Simulation summary

amorphous gallium zinc oxide with an atomic Ga:Zn ratio of 1:1, O atom (neighbours Ga at 1.84 Å (which has 4 O), Zn at 1.92 Å (3 O), Zn at 1.93 Å (4 O); 2.82 Å from the defect) at an O vacancy holding one H (charge -1; as H on metal; the missing O was bonded to 1 Ga and 3 Zn; nearest metals Zn at 1.7 Å, Zn at 1.9 Å, Ga at 2.2 Å, Zn at 2.6 Å and Ga at 3.2 Å) | r2SCAN (remark: not checked against measurements; a learned potential made the glass; metals trap two of the electrons; without the cell's charged background, about 0.2 eV higher per unit of positive charge; with the core hole its sign may differ) | initial-state O 1s core-level binding energy shift relative to the O average in the defect-free film: -0.38 eV | initial-state contribution to the O 1s binding energy shift, referenced to the same atom with no defect present: -0.84 eV